{"formula": "wurtzite-type AlN with magnesium substituted on 25% and silicon on 25% of the cation sites", "case": "zero external stress, random alloy modelled by one Al24Mg12Si12N48 SQS, no domain walls", "xc": "DFT (r2SCAN)", "remark": "not checked against measurements", "piezoelectric stress coefficient e33 [C/m²]": 1.42, "piezoelectric stress coefficient e31 [C/m²]": -0.53, "piezoelectric stress coefficient e15 [C/m²]": -0.26, "clamped-film piezoelectric coefficient e31,f [C/m²]": -0.97}
{"formula": "As substitution for Si at the (114)[1-10] symmetric tilt GB in C11b-type WSi2", "case": "on the Si site under the strongest compression, 1 solute/0.82 nm²", "xc": "DFT (r2SCAN)", "remark": "not checked against measurements", "segregation energy relative to a substitutional site in bulk WSi2 (negative = favorable segregation) [eV]": 0.03}
{"formula": "Al3Lu", "sg": "Pm-3m", "case": "interstitial Lu", "xc": "DFT (r2SCAN)", "remark": "not checked against measurements; its lowest form is Lu on Al's site plus Al interstitial", "E_f,eff (300 °C, stoichiometric composition) [eV]": 3.73, "E_bind (positive means attraction) for Lu on Al's site and Al interstitial [eV]": 0.53}
{"formula": "bare hexagonal La2O3(0001)", "case": "C atom (in C2H6N; bonded to 3 H and N, and to La of the surface; C-N 1.45 Å, C-surface La 3.11 Å) of the adsorbed product of the step Hf(NMe2)4 → Hf(NMe2)3* + NMe2*, coverage 0.83 per nm²", "xc": "r2SCAN ΔSCF on r2SCAN+rVV10 geometries", "remark": "its lab check passed, but had no case like this; the product may have lower forms; a little less sure, as it converged slowly", "binding energy Eb of the carbon 1s level with respect to the vacuum level of the surface without adsorbates (calibrated to one measured line) [eV]": 290.30}